Simulation summary

Within transition-state theory on HSE06-D3(BJ)//r2SCAN+rVV10, the reaction O-Si(NMe2)3* + H2O → O-Si(NMe2)2(OH)* + HNMe2 (co-reactant's ligand exchange; following O-H* + Si(NMe2)4 → O-Si(NMe2)3* + HNMe2; the grafted Si is bonded to one O of the surface) on (101)-oriented alpha-cristobalite SiO₂ with a silanol number of 4.9 OH/nm2 (all single silanols) (calculated in a cell of 1.63 square nanometers) (remark: r2SCAN+rVV10 missed its lab check on barriers) is found to have a base-10 logarithm of the forward reaction rate (s⁻¹ per vacant site) for the gaseous reactant at 1 Torr and 100 °C of -7.9, a base-10 logarithm of the forward reaction rate (s⁻¹ per vacant site) for the gaseous reactant at 1 Torr and 200 °C of -6.1, a base-10 logarithm of the forward reaction rate (s⁻¹ per vacant site) for the gaseous reactant at 1 Torr and 300 °C of -4.8, a base-10 logarithm of the forward reaction rate (s⁻¹ per vacant site) for the gaseous reactant at 1 Torr and 400 °C of -4.0, a lg(k/s⁻¹) for passage over the barrier from the adsorbed state at 100 °C of -5.7 and a lg(k/s⁻¹) for passage over the barrier from the adsorbed state at 200 °C of -2.1.